DFT results

UCu2As2 (space group P-3m1, no. 164), Pt-on-Cu substitution, site fraction 1/12; SevenNet-0 (machine-learned potential); ΔE_sub -0.67 eV
ScCuHfSe4 (space group Imma, no. 74), Ag-on-Cu substitution, site fraction 1/4; r2SCAN+rVV10; ΔE_sub 0.24 eV
Sc5Al3 (space group C2/m), Ge substituting for Al (next to 12 Sc), 1 in 12; PET-OMat-S (machine-learned potential); ΔE_sub -0.56 eV
Mg3In2Sn3 (space group P-1, no. 2), Cd-on-Sn substitution (next to 4 In, 6 Mg and 2 Sn), site fraction 1/12; vdW-DF3-opt2 (remark: doubtful: it includes the strain energy of another functional's geometry); ΔE_sub 0.07 eV
PdNiGa (space group P4/nmm, no. 129), Zn-on-Pd substitution, site fraction 1/8; DFT-PBEsol (remark: doubtful); ΔE_sub 0.69 eV
Sn4Ge2STe5 (space group P3m1, no. 156), Sb-on-Te substitution (site 5 of 5), site fraction 1/20; PET-OMAD-S (machine-learned potential); ΔE_sub 0.61 eV
Na2UO4 (space group Pbam), Sr substituting for Na, 1 in 8; DFT-PBEsol; ΔE_sub -2.12 eV
K2BaBiH (space group P2/m, no. 10), Cs-on-Ba substitution, site fraction 1/6; DFT-HSE06 (remark: doubtful: it includes the strain energy of another functional's geometry); ΔE_sub 1.54 eV
LaAuO (space group P4/nmm, no. 129), Zn-on-Au substitution, site fraction 1/16; DFT-r2SCAN; ΔE_sub 0.68 eV
Fr3TeSe (space group P3, no. 143), Sb-on-Se substitution, site fraction 1/6; DFT-PBEsol; ΔE_sub 1.67 eV
CaRh3O4 (space group Pm-3n, no. 223), B-on-O substitution, site fraction 1/16; SevenNet-0 (machine-learned potential); ΔE_sub 3.87 eV
VNi (space group P4/nmm, no. 129), Co-on-Ni substitution, site fraction 1/16; DFT-PBEsol; ΔE_sub 0.07 eV
RhCo7 (space group Fm-3m, no. 225), Mn-on-Rh substitution, site fraction 1/4; DFT-PBEsol; ΔE_sub 0.16 eV
Ca2Zn2In (space group P4/mbm, no. 127), Pb-on-In substitution, site fraction 1/6; r2SCAN+SOC (remark: doubtful: it includes the strain energy of another functional's geometry); ΔE_sub -0.09 eV
Mn2Al (space group I4/mmm), Mg substituting for Mn, 1 in 18; DFT-HSE06; ΔE_sub -0.07 eV
SnGe2Si5 (space group I-42m, no. 121), Al-on-Si substitution (next to 4 Si), site fraction 1/25; optB88-vdW; ΔE_sub 0.41 eV